First-principles data

Q: What does MS2 give for calcite LuBO3 (space group R-3c)?
A: The average electron effective mass is 0.46 m₀.

Q: What does PBE give for β-tridymite SiO2 (-0.8% (10-10) biaxial strain)?
A: The average electron effective mass is 0.58 m₀.
In the lab, SiO2 (amorphous) shows an electron mass of 0.5 m_e (film, tunnelling effective mass, thermally grown thin oxide, Fowler-Nordheim tunnelling).

Task: estimate the PBE result for CuBaGaF6 (space group P312).
Answer: average electron effective mass 0.59 m₀

Task: estimate the GLLB-SC result for a sheet of GeSb2STe3 (-1.5% uniaxial strain in its plane, at right angles to a shortest lattice vector) (remark: doubtful).
Answer: average electron effective mass 0.28 m₀

Task: estimate the r²SCAN result for Al5P2As3 (space group R3m).
Answer: average electron effective mass 0.32 m₀

Task: estimate the PBEsol result for Y2InGaO6 (space group R3) (at a pressure of 4 GPa).
Answer: average electron effective mass 0.35 m₀

Q: What does PBE give for MgCd2Zn2S5 (space group R3m) (at 6 GPa)?
A: The average electron effective mass is 0.19 m₀.

Task: estimate the PBEsol result for Ba2TiZrO6 (space group P4/mmm).
Answer: average electron effective mass 0.59 m₀

Q: What does GLLB-SC give for BaSrTi2O6 (space group Fm-3m) (+1% (001) biaxial strain)?
A: The average electron effective mass is 0.77 m₀.

Task: estimate the GLLB-SC result for half-Heusler HfPtGe.
Answer: average electron effective mass 0.81 m₀

Task: estimate the PBE+D3(BJ) result for Sb2SSeI2 (space group Pmn2_1) (+2.4% strain along [010], no Poisson relaxation).
Answer: average electron effective mass 0.32 m₀

Task: estimate the rVV10 result for GaScBN3 (space group Amm2).
Answer: average electron effective mass 0.42 m₀

Task: estimate the PBE result for InHgAsS3 (space group Cc) (+1.5% (001) biaxial strain) (remark: doubtful).
Answer: average electron effective mass 0.48 m₀

Task: estimate the r2SCAN+D3(BJ) result for Zn4SiGe3N8 (space group P1) (+2.4% uniaxial strain along [010]).
Answer: average electron effective mass 0.24 m₀

Task: estimate the GLLB-SC result for TaVO5 (space group P2/m) (+2% (001) biaxial strain) (remark: doubtful).
Answer: average electron effective mass 1.78 m₀

Q: What does PBE give for SrZrO3 (space group Pm-3m) (same cell size and shape as SrTiO3)?
A: The average electron effective mass is 0.45 m₀.

Q: What does PBEsol give for PbCaZr2O6 (space group R3m) (remark: doubtful)?
A: The average electron effective mass is 0.48 m₀.

Q: What does PBE+D3 give for BaCaF4 (space group R-3m)?
A: The average electron effective mass is 0.51 m₀.

Task: estimate the r2SCAN+rVV10 result for WMo3S6Te2 (space group Imm2) (+1.5% (010) biaxial strain).
Answer: average electron effective mass 0.49 m₀

Q: What does vdW-DF-C09 give for CuAlGeSe4 (space group I-4) (+1% (100) biaxial strain) (remark: doubtful)?
A: The average electron effective mass is 0.16 m₀.

Q: What does GFN1-xTB (tight binding) give for GeSi7 (space group I-42m)?
A: The average electron effective mass is 0.37 m₀.

Task: estimate the r²SCAN result for bixbyite In2O3 (under biaxial strain of -3% in the (001) plane, other dimensions fixed).
Answer: average electron effective mass 0.22 m₀
Experiment gives unstrained In2O3 (Ia-3) an electron mass of 0.3 m_e (density-of-states).

Task: estimate the r²SCAN result for LuGaO3 (space group C2/m).
Answer: average electron effective mass 0.36 m₀

Q: What does PBEsol give for a sheet of CdSeMoO6 (-3% biaxial strain in its plane)?
A: The average electron effective mass is 1.43 m₀.

Task: estimate the PBE result for Pb2SO5 (space group C2/m).
Answer: average electron effective mass 0.59 m₀

Task: estimate the PBE result for InScN2 (space group P3m1).
Answer: average electron effective mass 0.21 m₀

Task: estimate the GFN1-xTB (tight binding) result for GeSi2N4 (space group Pm) (+2% (001) biaxial strain).
Answer: average electron effective mass 0.85 m₀

Task: estimate the PBE result for Ba2TiSnO6 (space group P4/mmm) (uniaxially strained by -2.4% along [001]).
Answer: average electron effective mass 0.39 m₀

Q: What does LDA give for Ba3Sn2 (space group P4_32_12) (uniaxially strained by -1.5% along [001]) (remark: doubtful: the k-points may have missed a band edge, or a crossing of bands)?
A: The average electron effective mass is 1.00 m₀.

Q: What does PBE give for BaSrZr2O6 (space group Amm2)?
A: The average electron effective mass is 0.53 m₀.

Task: estimate the PBEsol result for AlB2N2P (space group Cm).
Answer: average electron effective mass 0.64 m₀

Task: estimate the PBEsol result for Sr2HfTiO6 (space group Pmm2) (+1.2% (001) biaxial strain).
Answer: average electron effective mass 1.26 m₀